Simulation summary

Sc2InAlN4 (Cm); DFT-PBE; static dielectric constant 48.0
zinc-blende CdS (No. 216), at 4 GPa; DFT-PBEsol (remark: doubtful); static dielectric constant 9.3 [experiment: CdS (hexagonal, P63mc) at ambient pressure: static permittivity = 8.9 (single crystal)]
beta-Ge₃N₄; DFT-PBE; static dielectric constant 10.3 [experiment: Ge3N4 (phase not stated): static permittivity = 6.5 (film)]
Cu₃PS₄ (No. 31), +4.5% shear strain between [100] and [001]; DFT-PBEsol (remark: doubtful); static dielectric constant 11.5